Hf2GaN in R-3m | rev-vdW-DF2 | density of states within about 0.2 eV of the Fermi level: 0.362 states/eV per atom | mean Fermi velocity: 5.122 10⁵ m/s
Ta3Pd in Pm-3n | WC | density of states within about 0.2 eV of the Fermi level: 1.030 states/eV per atom